Calculated properties

Crystal & Space group & Case & Method & Remark & Result \\
\hline
YNbO$_{4}$ & P2/c, monoclinic & - & optB86b-vdW & - & directional harmonic mean hole mass ⟨1/m$_{h}$*⟩⁻¹ 1.780 m_e \\
CaCo2Si2 & I4/mmm & +2.4% biaxial strain in the (001) plane, other dimensions held & hybrid DFT (HSE06) & without LO-TO splitting & highest-frequency Γ mode without LO–TO splitting 377 cm^-1 \\